DFT results

wurtzite ZnO(10-10) bearing 11.9 F per nm² after fluorination, surface Zn atom (bonded to O and 2 F, and to N of the adsorbate; 0.2 Å below the adsorbate-free surface's top heavy atom) beside intact adsorbed SiMe2(NMe2)2, at a coverage of 0.75/nm²
functional: PBEsol ΔSCF on r2SCAN+rVV10 geometries
remark: its lab check passed, but had no case like this; the surface is metastable, as it has a lower form; a bond of the surface opens
Zn 2p3/2 core-level shift with respect to the substrate line: -0.08 eV

amorphous InGaO_x (In/Ga = 3/1), O atom (bonded to 2 In and 1 Ga; 3.42 Å from the defect) at interstitial H (charge +1; as a hydroxyl; nearest metals In at 2.5 Å, In at 2.7 Å, In at 2.9 Å, In at 3.0 Å and In at 3.1 Å)
functional: r2SCAN
remark: not checked against measurements; a learned potential made the glass; without the cell's charged background, about 0.2 eV higher per unit of positive charge; with the core hole its sign may differ
initial-state contribution to the O 1s binding energy shift from the average over O atoms in the defect-free film: -0.18 eV
O 1s binding energy shift in the initial-state approximation, relative to the same atom without the defect: 0.06 eV

OsAl (space group Pm-3m), Li migration by the vacancy mechanism, on Os's site, paired with a vacancy of Os
functional: r2SCAN
q_Bader(Li) at the transition state: 0.83 e
Li magnetic moment at the saddle point: 0 μB
relaxation volume at the saddle point: 3.4 Å3
shortest Li–Al separation in the transition-state geometry: 2.63 Å
shortest Li–Os separation in the transition-state geometry: 2.92 Å

CoAl (space group No. 221), sheared along [1-11] on (110), cell otherwise free to relax
functional: PBEsol
Cauchy shear stress τ under 21% shear deformation: 12.7 GPa
Cauchy shear stress τ under 24.5% shear deformation: 13.2 GPa
Cauchy shear stress τ under 28% shear deformation: 13.8 GPa
Cauchy shear stress τ under 31.5% shear deformation: 13.9 GPa
Cauchy shear stress τ under 35% shear deformation: 13.6 GPa
Cauchy shear stress τ under 38.5% shear deformation: 13.1 GPa

rutile GeO2 (space group No. 136), substitutional molybdenum impurity at the germanium site, charge +1, spin 1/2, about D2h symmetry, nucleus: O with 3 Ge at 1.88 to 1.92 Å, 3.45 Å from the atom with the most spin, mean of 4 alike
functional: HSE06
smallest-magnitude principal value of the ¹⁷O hyperfine tensor: -3.23 MHz
principal component of A(¹⁷O) with the second-largest magnitude: -3.64 MHz
¹⁷O HFC principal value Aii (greatest in magnitude): -6.33 MHz
core-polarisation term of the isotropic ¹⁷O HFCC: 0.64 MHz

bare (0001) surface of α-Al2O3, band of the Si-O stretch of O bonded to three Al and Si (mixed with the symmetric Al-O stretch of O bonded to three Al and Si; one mode per cell) at the reacting site after the step SiMe3Cl → SiMe3* + Cl*, simulation cell of 1.4 nm²
functional: rev-vdW-DF2
remark: such values missed their lab check in r2SCAN+rVV10; other bonds also changed, which the equation doesn't show; the product may have lower forms
ν̃_harm: 738 cm-1

a-In–Ga–Zn–O with cation ratio In:Ga:Zn = 3:1:1, O atom (bonded to 3 In and 1 Ga; 3.96 Å from the defect) at an O vacancy holding two H (charge 0; as two H on metals; the missing O was bonded to 3 In and 1 Zn; nearest metals In at 2.1 Å, In at 2.1 Å, Zn at 2.3 Å, In at 2.5 Å and Zn at 2.9 Å)
functional: HSE06 on r2SCAN geometries
remark: such values missed their lab check; a learned potential made the glass
¹⁷O NMR quadrupolar coupling parameter C_Q: 1.85 MHz

clean (10-10) surface of GaN, Al atom (bonded to O and 2 C, and to N of the surface) of intact adsorbed AlMe2(OiPr), at a coverage of 1.01/nm²
functional: HSE06 ΔSCF on r2SCAN+rVV10 geometries
remark: not checked against measurements; at best metastable, as a reacted form is lower
ΔBE(Al 2p3/2) vs. Al bonded to O and 2 C in AlMe2(OiPr) gas: -2.01 eV